Calculated properties

compound & case & functional & remark & total electron-impact ionization cross section at 8 eV [Å²] & total electron-impact ionization cross section at 10 eV [Å²] & total electron-impact ionization cross section at 12 eV [Å²] & total electron-impact ionization cross section at 15 eV [Å²] & total electron-impact ionization cross section at 20 eV [Å²] & total electron-impact ionization cross section at 30 eV [Å²] \\
\hline
gaseous Sc(MeCp)3 & name: tris(methylcyclopentadienyl)scandium & binary-encounter-Bethe (BEB) theory on G0W0 levels//ωB97X-D3(BJ) & not checked against measurements & 0.393 & 2.57 & 5.00 & 10.7 & 21.5 & 36.8 \\
gaseous Mo(PhEt)(CO)2 & name: dicarbonyl(ethylbenzene)molybdenum & binary-encounter-Bethe (BEB) theory on G0W0 levels//ωB97X-D3(BJ) & not checked against measurements & 0.779 & 2.27 & 3.88 & 7.13 & 14.0 & 23.9 \\
gaseous Sn(Me-amd)2 & name: bis(N,N'-dimethylacetamidinato)tin & binary-encounter-Bethe (BEB) theory on Hartree-Fock orbitals with an ωB97M-V threshold & not checked against measurements & 0.334 & 1.70 & 3.16 & 5.97 & 12.6 & 22.7 \\
gaseous AlH(OiPr) & name: hydrido(isopropoxo)aluminium & binary-encounter-Bethe (BEB) theory on G0W0 levels//ωB97X-D3(BJ) & not checked against measurements & 0.0112 & 0.359 & 0.873 & 2.41 & 5.67 & 10.2 \\